{"formula": "UPdAs", "sg": "P63/mmc", "xc": "r²SCAN", "ΔEf [eV atom⁻¹]": -0.90}
{"formula": "TiTaH", "sg": "P2, monoclinic", "xc": "r²SCAN", "ΔEf [eV atom⁻¹]": -0.18}
{"formula": "PrMnCo4", "sg": "P63/mmc", "xc": "r²SCAN", "ΔEf [eV atom⁻¹]": -0.03}
{"formula": "TlTbF6", "sg": "Amm2", "xc": "optB86b-vdW", "ΔEf [eV atom⁻¹]": -3.06}
{"formula": "RbLuCdF6", "sg": "P-6", "xc": "r²SCAN", "ΔEf [eV atom⁻¹]": -3.40}
{"formula": "TlAgP2Se6", "sg": "P-31c", "xc": "r²SCAN", "ΔEf [eV atom⁻¹]": -0.20}
{"formula": "SrV2F6", "sg": "P-31m, trigonal", "xc": "r²SCAN", "ΔEf [eV atom⁻¹]": -3.42}
{"formula": "K2CdSiTe4", "sg": "I-42m", "xc": "r2SCAN+rVV10", "ΔEf [eV atom⁻¹]": -0.74}